Computed values

compound & symmetry & system & functional & remark & result \\
\hline
CaLaPd6 & P4/mmm & - & DFT (r2SCAN) & - & E_form -0.67 eV atom⁻¹ \\
ZnTl₂Cl₄ (111) & Pnma & - & r2SCAN+rVV10 & - & surface energy 0.23 J/m² \\
Mg₄₅ScNd₁₂ & R3m & - & DFT (r2SCAN) & - & E_form -0.09 eV atom⁻¹ \\
Hf₂ScYSrN₅ (101̄7) & R3m & - & DFT (r2SCAN) & - & surface energy 1.41 J/m² \\
ordered Ba₀.₂₅Sr₀.₇₅Te₀.₅Se₀.₅ & R3m & rubidium at the strontium position (Rb_Sr) & the study of a defect (r2SCAN, against HSE06's band edges, with one trapped carrier's self-interaction removed) & - & E_f(defect) at EF = (EV + EC)/2 for the most favorable chemical potentials 0.33 eV \\
Cu₁₅Sb₄BSe₂₀ & I4̄ & - & DFT (r2SCAN) & - & density 5.80 g/cm³; E_compound − E_competing phases 5 meV/atom; cohesive energy Ec 3.36 eV atom⁻¹; N(EF) 0.31 per eV per atom \\
Li4NiHfO6 & C2 & - & DFT (r2SCAN) & - & mean atomic volume 8.8 Å^3/atom \\
Ti₁₅SrC₁₂O₆ (0001) & P3̄1m & - & DFT (r2SCAN) & - & vacuum work function 1.68 eV \\
RuSc₆Sb₂ & P6̄2m & - & DFT (r2SCAN) & the magnetic order is undecided & largest atomic magnetic moment 0.17 μ_B; magnetisation μ0M 0.03 T; abs((N_↑ − N_↓)/(N_↑ + N_↓)) at EF 25 %; energy gain of the FM state over the most stable alternative spin configuration 1 meV per magnetic atom \\
Heusler Co2ZrSn & Fm-3m & - & DFT (r2SCAN) & - & E_form -0.40 eV atom⁻¹ \\
Sr₂Sb₂O₇ & Fd3̄m & - & DFT (r2SCAN) & - & density 5.93 g/cm³; E_compound − E_competing phases 82 meV/atom; cohesive energy Ec 4.85 eV atom⁻¹; N(EF) 0.11 per eV per atom \\
TaP (103) & I4₁md & - & DFT (r2SCAN) & - & surface energy 2.51 J/m² \\